Calculated properties

Q: What does r2SCAN give for orthorhombic CdCu2GeSe2Te2 in Fmm2, orthorhombic (-0.8% uniaxial deformation along [100])?
A: The maximum distance from Te to its first-shell neighbors is 2.809 Å and the average transverse strain is 0.264 %.